DFT results

CH<sub>3</sub>CH(CH<sub>2</sub>)CH<sub>3</sub> elimination step Cu(CH<sub>3</sub>CH(CH<sub>2</sub>)CH<sub>3</sub>)* ⟶ Cu* + CH<sub>3</sub>CH(CH<sub>2</sub>)CH<sub>3</sub>* on an η2-CuAl(001) slab with mixed Al/Cu termination (lattice axes b < c < a); rev-vdW-DF2 (remark: this method puts whole depositions too far uphill); reaction energy (each species adsorbed separately) 0.03 eV
InF<sub>3</sub>(01-12) surface, ligand transfer F* + Zn(CH3)2 → CH3* + ZnF(CH3), which hands CH3 to a top In atom (originally bonded to 6 F), simulation cell with a 1.17 nm² cross-section parallel to the surface; HSE06-D3(BJ)//r2SCAN+rVV10 (remark: not checked against measurements; the product has a lower form); reaction energy (from the separated reactants to the separated products) 0.78 eV; desorption energy of the gaseous product 2.06 eV
reaction Ti(cyclo[CCHCHCHCH])Cl3* → TiCl3* + cyclo[CCHCHCHCH]* on Si-terminated C49-TiSi2(021) (axes a < c < b); r2SCAN+rVV10//rev-vdW-DF2 (remark: this method puts whole depositions too far uphill; the surface itself rearranges); reaction energy (each species adsorbed separately) 0.08 eV
a-SiBCN containing 8 at.% H (Si<sub>28</sub>B<sub>24</sub>N<sub>54</sub>C<sub>8</sub>H<sub>10</sub> cell), reaction B-N + HBr → B-Br + H-N of one molecule with one B-N bond, scission of a representative 1.43 Å B–N bond, attacked B attached to 2 N and 1 C, leaving-group N to 2 B and 1 Si at 107° and 120° relative to the scissile bond; r2SCAN+rVV10 (remark: this method missed its lab check on reaction energies; the glass is a bond-switching model; other bonds change too; this glass's gap and easiest reactions may be those of defects; the attacked bond doesn't fully break); reaction energy (from the free gas and the empty glass, negative if favourable) 1.03 eV
otherwise clean InP(111)A-2×2, reaction C(CH3)3* → H* + CH2C(CH3)2(g) (β-hydride elimination; the group's β H atom goes to the In atom that bore the alkyl) at two bonded surface atoms (In-C(CH3)3 and bare P), 1.80 nm² cell; r2SCAN+rVV10 (remark: not checked against measurements); reaction energy (to the separated products) 1.25 eV; reaction energy (to the adsorbed products, before desorption) 0.52 eV; desorption energy of the gaseous product 0.74 eV
surface reaction CH<sub>3</sub>CH<sub>2</sub>I_ads → CH<sub>3</sub>CHI_ads + H_ads on Rh(111) with 5.0 × 10¹⁴ cm⁻² of preadsorbed I, 1.01 nm² of surface per periodic cell; RPBE//rev-vdW-DF2 (remark: not checked against measurements); reaction energy (each species adsorbed separately) 0.90 eV
reaction Ru(acac)3* → Ru(CH3C(O)CHC(CH2)O)(acac)2* + H* on Al/Ru-terminated RuAl(110), acac: acetylacetonate; RPBE//rev-vdW-DF2 (remark: this method puts whole depositions too far uphill); reaction energy (each species adsorbed separately) -0.20 eV
(10-10)-oriented GaN with one Ga–NH<sub>2</sub> bond per surface Ga and one N–H bond per surface N, etch step *Ga + *NH2 + HF(g) + HF(g) → *Ga-F + HF(g) + NH3(g) (HF turning NH2 into NH3, with a second HF as the proton's relay), computational cell spanning 0.99 nm² in the surface plane; rev-vdW-DF2//r2SCAN+rVV10 (remark: not checked against measurements); reaction energy (from the separated reactants to the separated products) -0.89 eV; reaction energy (from the separated reactants to the adsorbed products, before desorption) -1.73 eV; desorption energy of both gaseous products 0.83 eV
cyclo[C(CH<sub>3</sub>)(SiCl)CHCHCHCH]* → cyclo[C(CH<sub>3</sub>)(Si)CHCHCHCH]* + Cl* on the Si-terminated ZrSi<sub>2</sub>(021) surface (axes c < a < b); RPBE//rev-vdW-DF2 (remark: not checked against measurements); reaction energy (each species adsorbed separately) -1.13 eV
splitting of adsorbed CH<sub>2</sub>CHCH<sub>2</sub> into adsorbed CH<sub>2</sub>CCH<sub>2</sub> and one hydrogen adatom on Si-terminated NiSi<sub>2</sub>(111) with silicon predeposited at an areal density of 2.6 atoms/nm², 1.15 nm² of surface per periodic cell; RPBE//rev-vdW-DF2 (remark: not checked against measurements; the surface itself rearranges); reaction energy (each species adsorbed separately) -0.10 eV
amorphous Si<sub>40</sub>O<sub>70</sub> cell representing SiOₓ at x = 1.75, reaction Si-Si + HCl → Si-Cl + H-Si of one molecule with one Si-Si bond, search over bonds of this kind, lowest result; r2SCAN+rVV10 (remark: this method missed its lab check on reaction energies; the glass is a bond-switching model); reaction energy (from the free gas and the empty glass, negative if favourable) -0.97 eV
elementary step CH<sub>3</sub>CH(CH<sub>3</sub>)CH<sub>3</sub>* → CH<sub>3</sub>CH(CH<sub>2</sub>)CH<sub>3</sub>* + H* on D0₂₃-type ZrAl<sub>3</sub>(110) with Al termination; r2SCAN+rVV10//rev-vdW-DF2 (remark: not checked against measurements); reaction energy (each species adsorbed separately) 0.19 eV